First-principles data

r²SCAN run on PtIn in C2/m, (31-1) surface finished: surface energy = 1.1 J m⁻²
PBEsol run on B32 LiZn, (331) face finished: surface energy = 0.9 J m⁻²
an optimally tuned hybrid (PBE-based) run on Ag2ZnSnTe4 in I-4 finished: optimally tuned αSR = 30.7 %, Wannier function spread (tuning orbital) = 3.25 Å²
r²SCAN run on Sr7MnRh8Te8O48 in C2 finished: E_form = -1.6 eV atom⁻¹
r²SCAN+rVV10 run on CdSn2As2 in R-3m finished: modulus of rigidity (G) = 27 GPa, Young's modulus = 70 GPa
LDA against the same mixture relaxed again run on Bi2Fe4O9 in Pbam, compare: mixture finished: LDA energy relative to the mixture of competing phases = 62 meV atom⁻¹
r²SCAN+rVV10 run on ordered InTe0.5S2.5 in P1 finished: bulk modulus B = 22 GPa
the study of doping limits (r²SCAN+rVV10, against HSE06's band edges) run on AlGeTe3 in R-3 finished: Fermi-level limit for hole doping, measured upward from the top of the valence band = 0.09 eV
r²SCAN run on Pd3AuPb2Bi2 in Cm finished: magnetization M = 0.0 μB per atom
r²SCAN run on LaPt2Al in Pnma finished: magnetization M = 0.0 μB per atom
r²SCAN run on Ba2PbO3 in P-1 finished: E_form = -2.3 eV atom⁻¹
r²SCAN run on Sc4As3S in R-3m finished: average volume per atom = 20 A^3/atom